Calculated properties

adsorbed Br atom on the Si-terminated (110) surface of Mo₃Si carrying 14.8 preadsorbed Si per nm², 1.35 nm² surface supercell by rev-vdW-DF2 (remark: the surface itself rearranges; the layer has a lower arrangement that the search missed) → nearest surface Si distance from adsorbate Br 2.25 angstrom